First-principles data

When OH adsorbed on TiN(111) with O occupying all sites of the next N layer (molecular adsorption, coverage 1.08 nm⁻²) is calculated with rev-vdW-DF2 (remark: an idealized termination; a bond of the surface opens), the shortest adsorbate–surface O–Ti distance is 1.79 angstrom.